BLYP run on MnGe3SSe3 in Cm, monoclinic (remark: not the ground state; doubtful: the gap is so narrow that the bands may be inverted) finished: hole conductivity effective mass (directional harmonic mean) = 0.130 mₑ